Computed values

| formula | space group | system | functional | remark | result |
|---|---|---|---|---|---|
| cristobalite-like GeSe2 | I-42d | N on Se's site | HSE | - | nearest-neighbour N–Ge distance, charge state +1 1.87 Å; off-centre displacement of the N atom at charge +1 1.01 Å; nearest-neighbour N–Ge distance, charge state 0 1.85 Å; off-centre displacement of the N atom at charge 0 0.68 Å; nearest-neighbour N–Ge distance, charge state -1 1.78 Å; off-centre displacement of the N atom at charge -1 0.48 Å |
| α-quartz GeO2 | - | nitrogen-on-oxygen substitution (NO) | HSE | this charge state isn't settled | nearest-neighbour N–Ge distance, charge state -1 1.74 Å; off-centre displacement of the N atom at charge -1 0.27 Å |
| alpha-GeSe | Pnma | interstitial N | HSE | - | nearest-neighbour N–Ge distance, charge state +1 1.87 Å; nearest-neighbour N–Se distance, charge state -1 1.87 Å; nearest-neighbour N–Ge distance, charge state -3 1.86 Å |